Within DFT (r2SCAN), Cr-site vanadium in W3Cr [No. 225] (1 in 8) is found to have a lattice constant a of 6.208 Å, a mean distance from the doped site to its 8 nearest neighbours of 2.700 Å and a change in volume per atom of 0.296 %.

Within DFT (PBEsol), Ti2Ta2Ru3Cu [No. 160] is found to have a density of states within about 0.2 eV of the Fermi level of 0.633 states/eV per atom, a shear modulus (Hill average) of 55.34 GPa, a Young's modulus (Hill average) of 153.8 GPa, an elastic constant C11 of 328.7 GPa, an elastic constant C12 of 197.5 GPa and an elastic constant C13 of 173.4 GPa.

The (110) surface of Zr3Ti2Ag [P4/mmm] (10.8 Å film) was studied in EAM (force field), where its surface energy equals 1.5 J/m².

Within DFT (r2SCAN), neutral O(i) in YAlGe2O7 [No. 5] (33-atom cell, from the pure elements) is found to have a defect formation energy of 1.3 eV.

Within r2SCAN+SOC, a ZrPtIn(110) slab [No. 216] (11.2 Å film) is found to have a work function of 4.0 eV.

Neutral Ni(Ir) in IrNi5 [No. 189] (36-atom cell) was studied in DFT (r2SCAN), where its mean outward shift of the defect site's first shell of neighbours equals -0.024 Å and its largest shift of a host atom equals 0.025 Å.

Sb(Si) (site 1 of 6) in PdNi2Si3 [No. 99] (1 in 24) was studied in r2SCAN+SOC, where its density of states within about 0.4 eV of the Fermi level equals 0.320 states/eV per atom.

Within DFT-LDA, an ordered CoGa0.75Al0.25(110) slab [No. 123] (4.0 Å film) is found to have a net moment of 0.3 μB per atom.

MnPdNi [No. 187] was studied in DFT (r2SCAN), where its lattice constant a equals 4.176 Å, its lattice constant c equals 2.666 Å, its density equals 9.073 g/cm³, its mean distance to the nearest neighbour equals 2.496 Å and its mean distance from Mn to its 11 nearest neighbours equals 2.645 Å.

Within hybrid DFT (HSE06), GaSi2GeC3N [No. 6] is found to have a volume of 11 Å³ per atom.

Within hybrid DFT (HSE06), an In2GaAl2As5(010) slab [No. 44] (6.2 Å film) is found to have a mean distance to the nearest neighbour of 2.501 Å, a distance between the film's outermost nuclei of 4.711 Å and a shortest distance between two atoms of 2.448 Å.

Neutral Ca(i) in Ca2Zn3Ga4Al [No. 115] (30-atom cell, from the pure elements) was studied in SevenNet-0 (machine-learned potential), where its defect formation energy equals 1.6 eV.

Neutral v(Pd) (site 4 of 5) in TiPd14Sn [No. 123] (32-atom cell) was studied in DFT (r2SCAN), where its mean outward shift of the defect site's first shell of neighbours equals -0.053 Å and its largest shift of a host atom equals 0.067 Å.

Ba4Ag2O [No. 11] was studied in BEEF-vdW (remark: doubtful: it includes the strain energy of another functional's geometry), where its energy of formation equals -0.9 eV per atom.

Within DFT (PBEsol), a CrB-type tantalum monoboride(100) slab (8.2 Å film) is found to have a density of states within about 0.2 eV of the Fermi level of 0.634 states/eV per atom.

Within rev-vdW-DF2, a neutral W vacancy (next to 3 S and 3 Te) in W2SSeTe2 [P3m1] (24-atom cell, from the pure elements) is found to have a defect formation energy of 3.0 eV.

Experiment gives HgS (sphalerite, F-43m) an electron mass of 0.045 m_e. Within r2SCAN+D3(BJ), mercury sulfide [No. 62] is found to have a mean electron mass of 0.35 electron masses.

The (101) surface of ZrV2Ga4 [I4/mmm] (8.0 Å film) was studied in hybrid DFT (HSE06) (remark: doubtful: it includes the strain energy of another functional's geometry), where its surface energy equals 1.7 J/m².

Within rVV10, neutral v(Hf) (next to 4 S and 2 Se) in Hf3TaS2Se6 [No. 10] (36-atom cell, from the pure elements) (remark: doubtful: the cell, or its vacuum, may be too small for this result) is found to have a defect formation energy of 5.1 eV.

Within r2SCAN+SOC, Ba4Sr8MgIn3 [No. 107] (remark: doubtful: it includes the strain energy of another functional's geometry) is found to have an energy of formation of -0.2 eV per atom.

Zr(Sr) in cubic perovskite strontium metasilicate (1 in 8) was studied in AM05 (remark: doubtful: the moment doesn't fit the electron count, so bands are partly filled on this k-mesh), where its net spin moment of the cell equals 1.474 μB and its largest spin moment on one atom equals 0.982 μB.

The (10-10) surface of YPd2Si [P63/mmc] (3.7 Å film) was studied in AM05, where its density of states within about 0.2 eV of the Fermi level equals 0.644 states/eV per atom.

Within DFT (PBEsol), the (010) surface of ScGaN2 [C2/m] (7.7 Å film) (remark: doubtful: the cell's symmetry or starting geometry may have kept it from a lower structure) is found to have a calculated smallest direct gap of 0.341 eV.

Cr(Fe) in NaFeH3 [No. 194] (1 in 6) was studied in MS-B86bl (remark: doubtful: it includes the strain energy of another functional's geometry), where its substitution energy equals -1.1 eV.

a Co2AgSn4(0001) slab [No. 166] (9.0 Å film) was studied in HISS (remark: doubtful), where its density of states within about 0.2 eV of the Fermi level equals 0.413 states/eV per atom.

Within DFT (PBEsol), Ba3Mg5ZnSb6 [No. 157] is found to have a calculated band gap of 0.7 eV.

Within DFT (r2SCAN), Ti6Nb3FeCo2 [No. 65] is found to have a density of states within about 0.4 eV of the Fermi level of 0.821 states/eV per atom, a spin polarisation near the Fermi level of 6.96 % and a largest spin moment on one atom of 1.357 μB.

Within HSE12s, a ScFeSi(100) slab [No. 129] (5.8 Å film) is found to have a work function of 3.9 eV.

Si(Sb) in indium antimonide [No. 156] (1 in 18) was studied in SevenNet-0 (machine-learned potential), where its substitution energy equals 0.8 eV.

Ti(Bi) (site 2 of 2) in Sr2Bi2O5 [No. 62] (1 in 8) was studied in HSE03, where its calculated gap between filled and empty levels equals 1.417 eV, its net spin moment of the cell equals 1 μB and its largest spin moment on one atom equals 0.399 μB.

a CrIr5(110) slab [No. 38] (3.4 Å film) was studied in PBEsol+DMFT, where its largest lasting moment of a d shell in the paramagnet equals 2.161 μB and its largest instantaneous moment of a d shell equals 2.876 μB.

a NiCu3(110) slab [No. 123] (5.3 Å film) was studied in DFT (PBEsol), where its surface energy equals 2.1 J/m².